DFT results

[r2SCAN+D4] ClO (space group P-1): calculated density = 2.04 g/cm3, energy above the convex hull of competing phases = 172 meV per atom
[HSE06 hybrid DFT] CuLaCs2Br6 (space group Fm-3m): calculated E_g = 4.13 eV